Computed values

Formula, Symmetry, Case, Functional, Result
Ba2Mg6In, C2/m, -, WC, density of states N(E) averaged over approximately E_F ± 0.4 eV 0.627 states/eV per atom
Si7C, Cm, "boron substitutional on carbon (site 1 of 2), 16.7% B-doped", hybrid DFT (HSE06), density of states N(E) averaged over approximately E_F ± 0.4 eV 0.076 states/eV per atom
Cr3Si-type triniobium aluminide, -, "lithium substitutional on aluminum, 12.5% Li-doped", hybrid DFT (HSE06), density of states N(E) averaged over approximately E_F ± 0.4 eV 0.963 states/eV per atom
Ni9Y2La, C2/m, -, DFT (r2SCAN), density of states N(E) averaged over approximately E_F ± 0.4 eV 0.950 states/eV per atom
NbHf4TiC6, P3m1, "zirconium substitutional on hafnium (site 1 of 4), 1 out of 16", DFT (r2SCAN), density of states N(E) averaged over approximately E_F ± 0.4 eV 0.189 states/eV per atom
PtIrTe6, R-3, "manganese substitutional on iridium, 1 out of 4", DFT-PBEsol, density of states N(E) averaged over approximately E_F ± 0.4 eV 0.434 states/eV per atom; spin polarisation of the electronic states near the Fermi level -5.02 %; net μ_spin per cell 1.42 Bohr magnetons; max. atomic spin moment m_s 1.616 Bohr magnetons
La2ScPt4Al3, P-4m2, "neutral Pt vacancy (site 3 of 3), 30-atom cell", rev-vdW-DF2, density of states N(E) averaged over approximately E_F ± 0.4 eV 0.751 states/eV per atom
AlWO4, Cmmm, -, optB88-vdW, density of states N(E) averaged over approximately E_F ± 0.4 eV 0.210 states/eV per atom